At the r²SCAN with HSE06 band edges level, a Na antisite on the Pd site (Na_Pd) in Na2PdP2O7 (C2/c) (remark: further charges may be stable) shows a unpaired electrons (charge 0) of 1 and a unpaired electrons (charge -1) of 0.00. At the r²SCAN+rVV10 with HSE06 band edges level, an Ag antisite on the Mg site (Ag_Mg) in AgMg2InTe4 (I-42m) (growth conditions giving the lowest defect formation energy) (remark: further charges may be stable) shows a formation energy with Fermi level in mid gap of 0.27 eV.